Calculated properties

Formula, Case, Method, Remark, Result
gas-phase reaction AuMe3(PF3) → AuMe3 + PF3, -, a collision-limit estimate on CCSD(T)//PBE0-D3(BJ), not checked against measurements, log10 of an upper bound on the high-pressure rate constant in s⁻¹ (200 °C) 7.2; log10 of an upper bound on the high-pressure rate constant in s⁻¹ (300 °C) 9.2; log10 of an upper bound on the high-pressure rate constant in s⁻¹ (400 °C) 10.6
gas-phase reaction IrI3 → IrI2 + I, -, a collision-limit estimate on CCSD(T)//PBE0-D3(BJ), not checked against measurements; a ground state's spin is unsure; spin-orbit coupling is treated only roughly; the program warned about an electronic state, log10 of an upper bound on the high-pressure rate constant in s⁻¹ (200 °C) -3.0; log10 of an upper bound on the high-pressure rate constant in s⁻¹ (300 °C) 0.1; log10 of an upper bound on the high-pressure rate constant in s⁻¹ (400 °C) 2.4
the gas-phase reaction Rh(C5Me5)(cod) → Rh(cod) + C5Me5, "cod: 1,5-cyclooctadiene", a collision-limit estimate on r2SCAN-D4//PBE0-D3(BJ), not checked against measurements, log10 of an upper bound on the high-pressure rate constant in s⁻¹ (200 °C) -20.2; log10 of an upper bound on the high-pressure rate constant in s⁻¹ (300 °C) -13.0; log10 of an upper bound on the high-pressure rate constant in s⁻¹ (400 °C) -8.1
gas-phase reaction Cr(CO)5(NH3) → Cr(CO)5 + NH3, -, a collision-limit estimate on r2SCAN-D4//PBE0-D3(BJ), not checked against measurements, log10 of an upper bound on the high-pressure rate constant in s⁻¹ (200 °C) 3.5; log10 of an upper bound on the high-pressure rate constant in s⁻¹ (300 °C) 5.9; log10 of an upper bound on the high-pressure rate constant in s⁻¹ (400 °C) 7.6
gas-phase reaction Ni(CO)3(PH3) → Ni(CO)2(PH3) + CO, -, a collision-limit estimate on r2SCAN-D4//PBE0-D3(BJ), not checked against measurements, log10 of an upper bound on the high-pressure rate constant in s⁻¹ (200 °C) 1.9
the gas-phase reaction Cu(hfac)(NCMe) → Cu(hfac) + MeCN, "NCMe: acetonitrile, hfac: hexafluoroacetylacetonato", a collision-limit estimate on ωB97M-V//PBE0-D3(BJ), not checked against measurements, log10 of an upper bound on the high-pressure rate constant in s⁻¹ (200 °C) 3.1; log10 of an upper bound on the high-pressure rate constant in s⁻¹ (300 °C) 5.5; log10 of an upper bound on the high-pressure rate constant in s⁻¹ (400 °C) 7.3
gas-phase reaction WOCl4(NH3) → WOCl4 + NH3, -, a collision-limit estimate on r2SCAN-D4//PBE0-D3(BJ), not checked against measurements, log10 of an upper bound on the high-pressure rate constant in s⁻¹ (200 °C) 7.4; log10 of an upper bound on the high-pressure rate constant in s⁻¹ (300 °C) 9.1; log10 of an upper bound on the high-pressure rate constant in s⁻¹ (400 °C) 10.2
gas-phase reaction Os(CO)4 → Os(CO)3 + CO, -, a collision-limit estimate on r2SCAN-D4//PBE0-D3(BJ), not checked against measurements, log10 of an upper bound on the high-pressure rate constant in s⁻¹ (200 °C) -7.0; log10 of an upper bound on the high-pressure rate constant in s⁻¹ (300 °C) -2.6; log10 of an upper bound on the high-pressure rate constant in s⁻¹ (400 °C) 0.6
gas-phase reaction Re(CF3)(CO)5 → Re(CF3)(CO)4 + CO, -, a collision-limit estimate on r2SCAN-D4//PBE0-D3(BJ), not checked against measurements, log10 of an upper bound on the high-pressure rate constant in s⁻¹ (200 °C) -1.3; log10 of an upper bound on the high-pressure rate constant in s⁻¹ (300 °C) 2.1; log10 of an upper bound on the high-pressure rate constant in s⁻¹ (400 °C) 4.5
gas-phase reaction TaCl5(NCMe) → TaCl5 + MeCN, NCMe: acetonitrile, a collision-limit estimate on PBE0-D3(BJ), not checked against measurements, log10 of an upper bound on the high-pressure rate constant in s⁻¹ (200 °C) 8.9; log10 of an upper bound on the high-pressure rate constant in s⁻¹ (300 °C) 10.4; log10 of an upper bound on the high-pressure rate constant in s⁻¹ (400 °C) 11.4